When CH3CCHC(CH3)O(ads) → CH3CCHCCH3(ads) + O(ads) on Al3Sc(111) with mixed Al/Sc termination is calculated with harmonic transition-state theory on RPBE//rev-vdW-DF2, the decadic logarithm of the forward rate coefficient in s⁻¹ at 200 °C is 6.3, the decadic logarithm of the forward rate coefficient in s⁻¹ at 300 °C is 7.5, the decadic logarithm of the forward rate coefficient in s⁻¹ at 400 °C is 8.4 and the 300 °C reverse rate constant per site at unit coverages, log10(k/s⁻¹) is -6.0.
When an ordered monolayer of the phosphonic acid C12H24F3O3P (R-PO(OH)2 → RPO3H* + ½ H2, R = 12,12,12-trifluorododecyl) on unmodified tungsten (110) (4.72 molecules/nm², 1 per cell) is calculated with optB88-vdW on rev-vdW-DF2 geometries (remark: this kind of calculation missed its lab check; such changes were mostly too negative; noisy by about 0.05 eV), the WF shift vs. uncoated substrate is -1.62 eV.
When the aqueous oxidation of the Si-P bond of SiH2(OH)-PH2 (a cluster model of phosphorus-doped silicon) by H2O2 (1 M etchant, +3 explicit H2O, multi-step oxidation) is calculated with DLPNO-CCSD(T)/CBS//B3LYP-D4 plus ωB97M-V/SMD solvation (remark: this method missed its lab check; the change with temperature is unreliable; leaves out a competing branch in which the oxidant splits), the log₁₀(k_TST/s⁻¹) per bond (80 °C, [etchant] = 1 M) is -2.9.
We ran HSE06//r²SCAN+rVV10 on the removal of one surface atom as H2O(g) on initially bare MgO(100), after adsorbing 5.7 HF per nm² (1.41 nm² cell) (remark: not checked against measurements; a rebuilt layer, which a real surface needn't reach; an upper bound) and found that its energy of removal at the most favourable site found, using surface ligands where any are needed is 3.45 eV.
We ran rev-vdW-DF2 on the reaction 1/2 RuSi(s) + SiHCl3(g) → 1/4 Ru2Si3(s) + 3/4 SiCl4(g) + 1/2 H2(g) (remark: not checked against measurements) and found that its reaction energy (electronic) is -0.15 eV, its free energy change of the reaction at 200 °C, 1 bar of each gas is -0.22 eV, its free energy change of the reaction at 300 °C, 1 bar of each gas is -0.23 eV and its free energy change of the reaction at 400 °C, 1 bar of each gas is -0.24 eV.
When the gas-phase reaction NiHF → Ni + HF is calculated with ωB97M-V//PBE0-D3(BJ) (remark: not checked against measurements; a ground state's spin is unsure), the ΔH_rxn at 298 K is 124.4 kJ/mol, the reaction free energy at 298 K and 1 bar is 96 kJ/mol, the reaction free energy at 500 K and 1 bar is 77 kJ/mol and the reaction free energy at 700 K and 1 bar is 57 kJ/mol.
We ran transition-state theory with Eckart tunneling on ωB97M-V//ωB97X-D3(BJ) on the gas-phase protolysis TiCpCl3 + CH3OH → Ti(CH3O)CpCl2 + HCl (remark: this method missed its lab check on rates) and found that its log10 k_HPL at 100 °C (k in cm³/molecule/s) is -20.3, its log10 k_HPL at 200 °C (k in cm³/molecule/s) is -19.3, its log10 k_HPL at 300 °C (k in cm³/molecule/s) is -18.6 and its log10 k_HPL at 400 °C (k in cm³/molecule/s) is -18.1.
When ScCd3 (P63/mmc) (r2SCAN structure) is calculated with r²SCAN with spin–orbit coupling + Boltzmann transport with a constant mean free path (remark: the same calculation in r2SCAN missed its lab check; the mean Hall coefficient's sign depends on the scattering that is assumed), the ordinary low-field Hall coefficient R_H for B ∥ a at 295 K (negative for electrons) is -1.61 ×10⁻¹⁰ m³/C, the weak-field ordinary Hall constant at 295 K for a c-axis field (positive if hole-like) is 6.67 ×10⁻¹⁰ m³/C and the ordinary ⟨R_H⟩ (295 K, B → 0, orientation average) is 1.15 ×10⁻¹⁰ m³/C.
We ran PBEsol (partly with r²SCAN force constants) + T-matrix and Boltzmann transport on a Ge-for-C substitution (GeC) in zinc-blende SiC (uncharged) (remark: the same calculation in r2SCAN missed its lab check; may not be converged in the phonon mesh; rough, as it's largely extrapolated to long waves) and found that its lattice part of the thermal conductivity at room temperature with 1 × 10²¹ defects per cm³ is 77.8 W m⁻¹ K⁻¹.
When an interstitial As atom (As_i) in zinc-blende BP (F-43m, No. 216) (1×10²⁰ cm⁻³ of defects in the -1 charge state, neglecting phonon-carrier scattering) is calculated with PBEsol (partly with r²SCAN force constants) + T-matrix and Boltzmann transport (remark: the same calculation in r2SCAN missed its lab check on dopants that give free carriers; from a small supercell, whose images affect the defect strongly), the κ_lat at room temperature with defect-induced IFC changes alone (defect mass set to zero) is 188 W m⁻¹ K⁻¹.
We ran r²SCAN (VASP) on Cu replacing Al at the coherent twin interface with (111) twin plane in Al (Fm-3m, No. 225) and found that its net atomic charge of Cu from Bader analysis, site nearest the fault plane is -0.8 e, its distance from Cu on the site closest to the fault plane to its nearest Al neighbor is 2.781 angstrom, its distance of the Cu atom from its nominal position when occupying the site nearest the fault plane is 0.00 angstrom, its QTAIM charge of Cu at a site remote from the fault is -0.8 e, its shortest nearest-neighbour distance d(Cu–Al) at a site remote from the fault is 2.774 angstrom and its distance of the Cu atom from its ideal site in the bulk-like region far from the fault is 0.00 angstrom.
When Si-N bond breaking by HF2⁻(aq) in SiCN modeled as a Si(CH3)(OH)2-NHSiH3 cluster (1 M etchant, 3 more waters treated explicitly, associative channel) is calculated with ωB97M-V/C-PCM//B3LYP-D4 (remark: this method missed its lab check; ωB97M-V's Si-N barriers are far below those from measured etch rates), the Gibbs free energy barrier at 25 °C (largest rise from the reactants or any preceding minimum) is 75.9 kJ/mol and the log₁₀(k_TST/s⁻¹) per bond (25 °C, [etchant] = 1 M) is -0.5.
When a free-standing 0.48 nm diameter [0001] nanowire of MoP (P-6m2) (4 atoms per repeat, as Mo2P2) is calculated with RPBE on rescaled r²SCAN geometries (remark: this method missed its lab check on elements' work functions; partly reconstructed from the ideal cut; counted from a Fermi level inside its gap), the work function is 3.70 eV.
We ran r²SCAN ΔSCF on r²SCAN+rVV10 geometries on a C atom (in C13H17HfO4; bonded to H, 2 C and Hf; C-C 1.41 to 1.42 Å, C-Hf 2.53 Å; one of 4 alike) of the adsorbed product of the step O-Hf(MeCp)2(OMe)* + O3 → O-Hf(MeCp)(OMe)(MeCpO3)* (earlier: Hf(MeCp)2Me(OMe) binds at O-H and loses Me as CH4) on α-cristobalite SiO2 (101) with silanol number α_OH = 4.9 nm⁻² (single silanols) (θ = 0.61 nm⁻²) (remark: its lab check passed, but had no case like this; the product may have lower forms) and found that its E_B(C 1s) (adsorbate-free surface E_vac = 0, calibrated to one experimental line) is 290.29 eV.
We ran r²SCAN+rVV10 on wurtzite AlN with Li on 12.5% of the cation sites and P on 12.5% of the cation sites (stress-free, one quasi-random Al36Li6P6N48 cell) and found that its CN_eff(Al) is 3.7, its average bond distance of Al to its bonded neighbors is 1.870 angstrom, its CN_eff(P) is 3.8, its average bond distance of P to its bonded neighbors is 1.671 angstrom, its CN_eff(Li) is 3.6 and its average bond distance of Li to its bonded neighbors is 1.981 angstrom.
We ran hybrid DFT (HSE06) on the Fe–In complex (Fe_i–In_Si) in Si (charge 0, spin 3/2, about C2v symmetry, nucleus: Si with 4 Si at 2.34 to 2.41 Å and 1 Fe at 2.78 Å, 2.78 Å from the atom with the most spin, mean of 4 alike) (remark: the isotropic part lacks core polarization) and found that its smallest-magnitude principal value of the ²⁹Si hyperfine tensor is -4.29 MHz, its intermediate-magnitude principal value of the ²⁹Si hyperfine tensor is -5.32 MHz and its silicon-29 hyperfine interaction along the principal axis of strongest coupling is -6.03 MHz.
We ran transition-state theory with Eckart tunneling on ωB97M-V//ωB97X-D3(BJ) on the gas-phase protolysis Pt(acac)2 + HCl → Pt(acac)Cl + Hacac (Hacac: acetylacetone (enol), acac: acetylacetonate) (remark: this method missed its lab check on rates) and found that its log10 k_HPL at 100 °C (k in cm³/molecule/s) is -28.0, its log10 k_HPL at 200 °C (k in cm³/molecule/s) is -24.8, its log10 k_HPL at 300 °C (k in cm³/molecule/s) is -22.7 and its log10 k_HPL at 400 °C (k in cm³/molecule/s) is -21.2.
We ran RPBE + transition-state theory with a kT/h prefactor on a Si dangling bond (backed by two Si and one O) near the interface of HfSiO4 on Si(001) (0.6 Å into the Si from interface 2, the lower (001) face of Si against HfSiO4, total charge 0, reaction: Si• + H2O → Si-OH + H) (remark: one path at one site in one model; the bonds that change differ from those named; the released atom ends up bonded, not free; the products have a lower arrangement; not checked against measurements) and found that its log10 of the reverse-reaction rate per second with zero-point vibrational energy correction, 125 °C is 7.5 and its log10 of the reverse-reaction rate per second with zero-point vibrational energy correction, 400 °C is 9.9.
We ran r²SCAN-D4//ωB97X-D3(BJ) on the gas-phase dissociation MoCl3(NMe2) → MoCl3 + NMe2 (remark: not checked against measurements) and found that its bond dissociation energy (BDE) at 0 K is 2.86 eV.
We ran scalar-relativistic MP2 on a single gas-phase pair of neutral V and Ba atoms (lowest electronic state found, relative to the separated-atom limit) (remark: not checked against measurements; less sure, as one determinant describes the pair poorly) and found that its interaction energy ΔE_int at 0.9 Å is 261.0 eV, its interaction energy ΔE_int at 1.4 Å is 31.21 eV, its interaction energy ΔE_int at 1.5 Å is 20.43 eV, its interaction energy ΔE_int at 1.6 Å is 13.16 eV, its interaction energy ΔE_int at 2 Å is 1.610 eV and its interaction energy ΔE_int at 2.2 Å is 0.773 eV.
We ran DFT (r2SCAN) on Sn:ZrO2 in the non-polar Pbcn phase, 37.5% Sn on cation sites (zero stress, one Zr20Sn12O64 special quasirandom structure (SQS)) (remark: not checked against measurements) and found that its calculated band gap (counting any defect levels) is 3.89 eV.
We ran ωB97M-V/SMD//B3LYP-D4 with 12 explicit outer waters on the reaction [Ag(H2O)4]⁺ + C6H5N3 ⇌ [Ag(C6H5N3)(H2O)3]⁺ + H2O in aqueous solution (ligand, in any protonation state: benzotriazole) (remark: this method missed its lab check; the method's mean absolute error on like measurements is 1.8 log units) and found that its log₁₀ K_bind (25 °C) is 0.4 and its standard reaction free energy ΔG° at 25 °C is -2.1 kJ/mol.
We ran r²SCAN ΔSCF on interstitial H next to interstitial N in wurtzite AlN (P63mc) (charge 0, atom: N with 1 H at 1.03 Å, 1 N at 1.46 Å and 2 Al at 1.81 to 1.87 Å, part of the defect) (remark: such values missed their lab check) and found that its N 1s core-level binding energy shift from the defect-free crystal is 1.69 eV, its N 1s initial-state CLS vs. defect-free bulk is 1.24 eV and its screening contribution to the N 1s binding-energy shift with respect to the pristine crystal is 0.45 eV.
When a Zn atom (bonded to 5 O at 1.98 to 2.15 Å) in amorphous InGaZnO4 (defect-free, quenched sample 6) is calculated with r²SCAN with semicore states (remark: such values missed their lab check; a learned potential made the glass), the C_Q(⁶⁷Zn) is 15.4 MHz.
We ran r²SCAN+rVV10 on perovskite SrTiO3:In,Ta (1 In_Ti + 1 Ta_Ti per 4 f.u.) (lowest-energy configuration found, zero stress, space group P1, pseudocubic axes with a ≤ b ≤ c) (remark: not checked against measurements; the cell is polar, so this may be a frozen ferroelectric's response; omits the quantum motion that keeps real SrTiO3 non-polar; includes local shifts around the defects) and found that its ionic polarisation (point-charge model, formal valences) is 10.1 μC/cm2.
When a Zn atom (neighbours O at 2.00, 2.01, 2.05 and 2.08 Å; H at 1.68 Å; nearest metal Zn at 2.80 Å; 1.68 Å from the defect) at interstitial H (charge 0; as H on metal; nearest metals Zn at 1.7 Å, Zn at 2.0 Å, Zn at 2.2 Å, Zn at 2.7 Å and Zn at 2.8 Å) in amorphous In-Zn oxide (In:Zn = 1:3) is calculated with DFT (r2SCAN) (remark: a learned potential made the glass; the structure isn't a minimum in HSE06; this form is never the stable one in HSE06), the s-channel spin population in the atom's projector augmented-wave sphere is 0.000 electrons, the p contribution to the atom's net spin in its projector augmented-wave (PAW) sphere is 0.014 electrons and the local d spin magnetization in the PAW sphere is 0.063 electrons.
When the gas-phase silylation reaction AlF3 + Si2H6 → Al(SiH3)F2 + SiH3F is calculated with CCSD(T)//ωB97X-D3(BJ) (remark: not checked against measurements), the enthalpy of activation at 298 K (singlet pathway, from separated reactants) is 84.9 kJ/mol.
When H2* + Cl* → HCl* + H* over Mo(110) at an Cl precoverage of 8.9 per nm² (simulation cell of 1.12 nm² in the surface plane) is calculated with rev-vdW-DF2 (remark: this method missed its lab check on clean surfaces' barriers; the layer rearranges into a higher form than its reference, and a lower one may exist; the barrier may be too high, as the path starts above the reactants' lowest state), the E_a of the reverse step, with the products adsorbed apart as the reference is 0.67 eV.
When an ordered monolayer of the carboxylic acid C5H10O2 (R-COOH → RCOO* + ½ H2, R = butyl) on unmodified gold (111) (3.92 molecules/nm², 2 per cell) is calculated with BEEF-vdW on rev-vdW-DF2 geometries (remark: this kind of calculation missed its lab check; such changes were mostly too negative; without the herringbone reconstruction), the WF shift vs. uncoated substrate is -0.48 eV.
We ran ωB97X-D3(BJ) on gaseous GeCl3(OPh)⁻ (doublet, anion of: trichloro(phenoxy)germane) and found that its ∠(Cl–Ge–O)_max is 103 °.
When a top Zr atom (originally bonded to 6 F) carrying 1 hfac (the surface has 1 F fewer) on amorphous ZrF4 (1.39 nm² cell) is calculated with r²SCAN+rVV10 (remark: one site of one small amorphous model), the Bader partial charge on the zirconium atom is 2.86 e, the sum of the Bader charges of the ligands is -0.65 e, the displacement of the Zr atom away from the surface is 0.20 angstrom, the shortest Zr–surface bond length is 2.15 angstrom and the number of bonds still linking the Zr atom to the surface is 5.
We ran PBE0-D3(BJ)//ωB97X-D3(BJ) on the electron-induced dipolar dissociation of gaseous TaCl2Br3 into Br⁻ and TaCl2Br2⁺ (remark: not checked against measurements) and found that its thermodynamic threshold (T = 0 K) is 6.66 eV.